DD-PBE0 on HSE06 geometries gives the C–P complex (C_{P}–P_{In}) in zinc-blende indium monophosphide (charge 0, spin 1/2, about Cs symmetry, nucleus: P with 1 P at 2.37 Å and 3 In at 2.60 to 2.67 Å, 3.8 Å from the atom with the most spin, mean of 2 alike) (remark: the isotropic part lacks core polarization) an isotropic hfcc a(³¹P) of 184 MHz and a ³¹P anisotropic hyperfine coupling constant b (A∥ = a + 2b) of 20.2 MHz.
hybrid DFT (HSE06) gives As on Ga's site in zinc-blende GaP (F-43m) (charge -1, spin 1/2, about C3v symmetry, nucleus: P with 3 Ga at 2.33 to 2.35 Å and 1 As at 2.42 Å, 2.42 Å from the atom with the most spin, mean of 3 alike) (remark: the isotropic part lacks core polarization) an isotropic hfcc a(³¹P) of 110 MHz and a ³¹P anisotropic hyperfine coupling constant b (A∥ = a + 2b) of 41.7 MHz.